The point defect Zr_Sc in orthorhombic BaSc₂Te₄ in Pnma (site 4c at 0.08 0.25 0.9) was studied in DD-RSH-CAM, where its transition level ε(+/0) measured from the VBM equals 0.92 eV and its transition level ε(+/0) measured down from the CBM equals 0.24 eV.